When the reaction H2O2* → OOH* + H* on Rh(111) precovered with 6.0 Cl per nm² (1.01 nm² cell) is calculated with RPBE//rev-vdW-DF2 (remark: any barrier to entering the layer is left out), the energy of the activated complex relative to the reactant in the gas phase is 0.83 eV. We ran RPBE//rev-vdW-DF2 on the elementary step H2O* → OH* + H* on (CH3)3CN-covered Mo(321) with 3.0 preadsorbed (CH3)3CN per nm² (cell cross-section 1.67 nm^2) (remark: the layer has a lower arrangement that the search missed; counts from the reactant's rearranged layer; the top may be too high, as its layer is in a higher form than the reactant's; the search may have missed a lower arrangement of the layer; any barrier to entering the layer is left out) and found that its energy of the activated complex relative to the reactant in the gas phase is 0.58 eV. We ran optB88-vdW//rev-vdW-DF2 on the elementary step HCHO* → HCO* + H* on CH2CHCH2-covered Ru(0001) with 2.9 preadsorbed CH2CHCH2 per nm² (cell cross-section 1.02 nm^2) (remark: the same calculation in rev-vdW-DF2 missed its lab check on clean surfaces' barriers; any barrier to entering the layer is left out) and found that its energy of the activated complex relative to the reactant in the gas phase is -1.21 eV. We ran r²SCAN+rVV10//rev-vdW-DF2 on the reaction Ir(C2H4)2(Cp)* → Ir(cyclo[CCHCHCHCH])(C2H4)2* + H* on Ir(211) (remark: the same calculation in rev-vdW-DF2 missed its lab check; the barrier may be far too high, as the path may not begin at the reactant's lowest pose; it probably has a faster way to split) and found that its energy of the activated complex relative to the reactant in the gas phase is -4.56 eV. We ran rev-vdW-DF2 on the reaction [CH3][N]1[SiH]2[N]([CH3])[C]12[CH3]* → cyclo[C(CH3)(NCH3)N(CH3)SiH]* on Ni/Si-terminated NiSi(010) (axes b < a < c) (remark: this method missed its lab check; it probably has a faster way to split; further bonds break past the saddle; the top lies below the separated reactants or products) and found that its energy of the activated complex relative to the reactant in the gas phase is -2.90 eV. We ran RPBE//rev-vdW-DF2 on MoOCl4(ads) → MoOCl3(ads) + Cl(ads) on Mo3Si(110) (Si termination, O precoverage 14.8 nm⁻²) (cell cross-section 1.35 nm^2) (remark: the layer has a lower arrangement that the search missed; the surface itself rearranges; the layer rearranges into a higher form than its reference, and a lower one may exist; any barrier to entering the layer is left out) and found that its energy of the activated complex relative to the reactant in the gas phase is 1.91 eV. We ran rev-vdW-DF2 on the reaction Si2Cl6* → 2 SiCl3* on Co/Si-terminated CoSi(100) precovered with 0.6 iPr-dad per nm² (1.56 nm² cell, iPr-dad: 1,4-diisopropyl-1,4-diazabutadiene) (remark: this method missed its lab check on clean surfaces' barriers; the saddle is mainly another motion than the bond's breaking; further bonds break past the saddle) and found that its energy of the activated complex relative to the reactant in the gas phase is -1.44 eV. We ran r²SCAN+rVV10//rev-vdW-DF2 on the reaction Ru(acac)2(CO)2* → Ru(acac)(CO)2* + acac* on Al-terminated RuAl(100) precovered with 4.3 C2H5 per nm² (1.61 nm² cell, acac: acetylacetonate) (remark: the same calculation in rev-vdW-DF2 missed its lab check on clean surfaces' barriers; any barrier to entering the layer is left out; only an estimate, as no saddle converged) and found that its energy of the activated complex relative to the reactant in the gas phase is -1.03 eV. We ran RPBE//rev-vdW-DF2 on the reaction Ni(tmeda)Cl2* → Ni(CH3N(CH3)CH2CHN(CH3)CH3)Cl2* + H* on Al/Ni-terminated NiAl(110) precovered with 21.9 Ni per nm² (1.64 nm² cell, tmeda: tetramethylethylenediamine) (remark: may include the slab's own magnetism; the barrier may be too low, as DFT didn't follow the whole path; may be bound too weakly, as this method favours another spin) and found that its energy of the activated complex relative to the reactant in the gas phase is 0.77 eV and its difference in gas-referenced transition-state energy between the covered and clean surfaces (covered − clean) is -1.78 eV. We ran optB88-vdW//rev-vdW-DF2 on the elementary step Al(C2H5)3* → Al(C2H5)2* + C2H5* on θ-CuAl2(001) (Al termination) precovered with 2.2 hexafluoroacetylacetonate (hfac) per nm² (1.83 nm² cell, hfac: hexafluoroacetylacetonate) (remark: the same calculation in rev-vdW-DF2 missed its lab check on clean surfaces' barriers; the barrier may be too high, as the path starts above the reactants' lowest state; the surface itself rearranges; counts from the reactant's rearranged layer; the top may be too high, as its layer is in a higher form than the reactant's; the search may have missed a lower arrangement of the layer; any barrier to entering the layer is left out; only an estimate, as no saddle converged) and found that its energy of the activated complex relative to the reactant in the gas phase is -0.56 eV.